Simulation summary

Compound & Symmetry & System & Theory & Remark & Step dipole moment per repeat unit (positive when it reduces the work function) [D] \\
\hline
wolfram (W) & No. 229 & ledge along [01̄1] characteristic of vicinal planes tilted towards (100) from the (211) face, unreconstructed, one layer high, from the vicinal (12 5 5) surface with terraces 15.5 Å wide & LDA on rescaled PBEsol geometries & such dipoles came out smaller than the few measured ones & 0.199 \\